Computed values

Task: estimate the r2SCAN+rVV10//rev-vdW-DF2 result for Pt(CH3)(cod) adsorbed on Pt(111) (cod: 1,5-cyclooctadiene) (remark: the same calculation in rev-vdW-DF2 missed its lab check).
Answer: formation energy, ΔE_form, using solid Pt, CH₄ gas and H₂ gas as references 7.62 eV

Q: What does HISS give for Ga vacancy (V_Ga) near the heterojunction of pseudomorphic Al₀.₂₅Ga₀.₇₅N with GaN(0001) (4.2 Å into the GaN from interface 2, the N face, (000-1), of GaN against Al0.25Ga0.75N, at a site bonded to 4 N, Fermi level at the VBM of GaN, against α-Ga) (remark: one site in one model; a broken-symmetry spin state; a hybrid's energy for a metal is a doubtful reference; not checked against measurements)?
A: The E_f (q = +1) is 6.70 eV.

Q: What does DFT-r2SCAN give for an As vacancy near the Al₂O₃/cation-terminated In₀.₅Ga₀.₅As(001) interface (4.9 Å into the In0.5Ga0.5As from interface 1, the upper cation-terminated (001) face of In0.5Ga0.5As against Al2O3, at a site bonded to 2 Ga + 2 In, Fermi level at the VBM of In0.5Ga0.5As, against grey As) (remark: one site in one model; the defect moves or rebonds away from this site; not checked against measurements)?
A: The E_f (q = -3) is 5.15 eV.

Task: estimate the RPBE//rev-vdW-DF2 result for cyclo[CCH₂CH₂CHCHCH₂CH₂CH]* on Ir(100) (remark: the same calculation in rev-vdW-DF2 missed its lab check; some starts fell apart, so it may be short-lived).
Answer: ΔE_form (ref. CH₄(g) and H₂(g)) 8.93 eV

Q: What does RPBE//rev-vdW-DF2 give for SiHF₂ on Si/Ti-terminated Ti₅Si₃(0001) (remark: the same calculation in rev-vdW-DF2 missed its lab check; the program warned about an electronic state)?
A: The energy of formation from HF(g), SiH₄(g) and H₂(g) is -3.41 eV.

Task: estimate the optB88-vdW//rev-vdW-DF2 result for SiH2I adsorbed on Ni-terminated δ-Ni2Si(100) (axes b < a < c) precovered with 13.4 Si per nm² (1.05 nm² cell) (remark: the same calculation in rev-vdW-DF2 missed its lab check on clean surfaces; the surface itself rearranges).
Answer: energy of formation from SiH₄(g), HI(g) and H₂(g) -1.88 eV

Q: What does DFT-HSE06 give for a Si vacancy near the interface of SiO2 on relaxed Si0.5Ge0.5(001) (4.9 Å into the Si0.5Ge0.5 from interface 2, at a site bonded to 2 Ge + 2 Si, Fermi level at the VBM of Si0.5Ge0.5, against Si) (remark: one site in one model; a nearby site is lower; a lower state of another sort isn't counted; not checked against measurements)?
A: The E_f (q = -1) is 3.36 eV.

Q: What does rev-vdW-DF2 give for HCO adsorbed on the (211) face of rhodium already covered with 1.7 cyclopentadienyl ligands per square nanometer (cell cross-section 1.78 nm^2) (remark: this method missed its lab check on clean surfaces; the search may have missed a lower arrangement of the layer)?
A: The energy of formation from CH₄(g), H₂O(g) and H₂(g) is 0.99 eV.

Task: estimate the DFT-r2SCAN result for an O vacancy near the interface of HfO₂/SiO₂ on Si(001) (2.8 Å into the amorphous HfO2 from interface 3, the second interface of SiO2 with HfO2, at a site bonded to 4 Hf, Fermi level at the VBM of Si, against O2 molecules) (remark: one site in one model; not checked against measurements).
Answer: E_f (q = 0) 6.50 eV

Task: estimate the DFT-HSE06 result for interstitial O in the near-interface region of the Al₂O₃/Ga-terminated GaAs(001) system (6.2 Å into the amorphous Al2O3 from interface 1, the upper cation-terminated (001) face of GaAs against Al2O3, bonded to 1 Al + 1 O at charge 0, bonded to 3 Al at charge -2, Fermi level at the VBM of GaAs, against O2 molecules) (remark: one site in one model; the defect moves or rebonds away from this site; not converged with the cell's size; its depth differs with its charge; not checked against measurements).
Answer: E_f (q = -2) -0.06 eV

Q: What does r2SCAN+rVV10//rev-vdW-DF2 give for Al(CH3CH(CH2)CH3)I adsorbed on Al/Cu-terminated θ-CuAl2(101) (remark: the same calculation in rev-vdW-DF2 missed its lab check)?
A: The ΔE_form (ref. Al(s), CH₄(g), HI(g), H₂(g)) is 0.50 eV.

Q: What does DFT-r2SCAN give for interstitial H near the interface of Hf₀.₅Zr₀.₅O₂/SiO₂ on Si(001) (0.7 Å into the amorphous SiO2 from interface 2, the first interface of SiO2 with Hf0.5Zr0.5O2, bonded to 1 O at charge +1, bonded to 1 Hf at charge -1, Fermi level at the VBM of Si, against H2 molecules) (remark: one site in one model; the H stays a proton, with its electrons on the stack's own atoms; not checked against measurements)?
A: The E_f (q = 0) is 2.09 eV.